First-principles data

Task: estimate the r2SCAN result for orthorhombic La₃Cu₃Zn in Cmcm, No. 63.
Answer: mass per unit volume 7.06 g/cm³, energy above the convex hull of competing phases 28 meV atom⁻¹, cohesive energy per atom 3.76 eV per atom and density of states at the Fermi energy 0.91 per eV per atom

Task: estimate the r2SCAN result for trigonal Zn₄Ta₂O₉ in P-3c1, No. 165.
Answer: mass per unit volume 7.77 g/cm³, energy above the convex hull of competing phases 31 meV atom⁻¹ and cohesive energy per atom 5.46 eV per atom

Task: estimate the r2SCAN result for NdCrO4 in I41/amd.
Answer: mass per unit volume 5.02 g/cm³ and energy above the convex hull of competing phases -12 meV atom⁻¹

Task: estimate the r2SCAN result for cubic LaNi₄Pt in F-43m, No. 216.
Answer: mass per unit volume 10.86 g/cm³, energy above the convex hull of competing phases 230 meV atom⁻¹, cohesive energy per atom 4.92 eV per atom and density of states at the Fermi energy 1.12 per eV per atom